* HgCu4 (I4/m, no. 87), +2% [110] uniaxial strain, lateral dimensions fixed: GGA-PBEsol lowest Γ-point phonon frequency excluding acoustic modes (imaginary reported as negative) 101.6 1/cm
* AuLiF6 (R-3, no. 148): r2SCAN meta-GGA lowest Γ-point phonon frequency excluding acoustic modes (imaginary reported as negative) 125.7 1/cm, average lattice thermal conductivity at 300 K 1.770 W/m·K, κL perpendicular to c at 300 K 1.672 W/m·K, lattice thermal conductivity in the c direction at 300 K 1.966 W/m·K, average lattice thermal conductivity of the isotopically pure crystal at 300 K 1.771 W/m·K